Compound & Symmetry & System & Functional & WF [eV] \\
\hline
NaZn$_4$Sb$_3$ & P6$_3$/mmc & (10-12) face & PBEsol & 4.04 \\
Sc3Cu & Pnma & (011) surface & r2SCAN & 3.44 \\
Rh$_2$Au & P-3m1 & (01-12) face & r2SCAN & 4.95 \\
FeCo$_4$Ga & C2/m & (101) face & r2SCAN & 4.76 \\
Ta$_5$W$_4$ & I4/mmm & (001) face & r2SCAN & 4.00 \\
Sc$_4$Pt$_3$Al$_{16}$ & P4/mmm & (111) face & r2SCAN & 4.14 \\
Nb$_3$Ga$_2$ & P4/mbm & (111) face & r2SCAN & 4.26 \\
pyrochlore Tl$_2$Pt$_2$O$_7$ & - & (110) face & r2SCAN & 4.82 \\